DFT results

| crystal | case | method | remark | energy relative to AbC AcB stacking [meV per unit cell] | interlayer spacing between the facing atomic planes [Å] | electrostatic potential step (vacuum above minus below) [mV] |
|---|---|---|---|---|---|---|
| antiparallel bilayer of CdI2-type ZnBr2 on PtSe2 in AbC CbA stacking | site order bottom to top, uppercase = anion, coherently strained layers | r²SCAN+rVV10 | not checked against measurements | 59.07 | 3.859 | 83.4 |